Simulation summary

reaction SiOC(CH3)(CHC(CH3)(O))* → acac* + Si* on Si-terminated CoSi2(111), acac: acetylacetonate; rev-vdW-DF2 (remark: this method missed its lab check); forward activation barrier from the adsorbed reactant: 0.84 eV
H-transfer step from adsorbed CH3CHC(O)CHCHCHCH to the Ir(111) surface, CH3CHC(O)CHCHCHCH* → CH3CHC(O)CHCHCHC* + H*; RPBE//rev-vdW-DF2; forward activation barrier from the adsorbed reactant: 0.57 eV
the reaction SiClI2* → SiClI* + I* on Si-terminated NiSi2(111); RPBE//rev-vdW-DF2; forward activation barrier from the adsorbed reactant: 0.57 eV
reaction Ru(chd)(CO)2* → Ru(CO)2* + chd* on Ru/Si-terminated CsCl-type RuSi(110), chd: 1,3-cyclohexadiene; RPBE//rev-vdW-DF2; forward activation barrier from the adsorbed reactant: 1.44 eV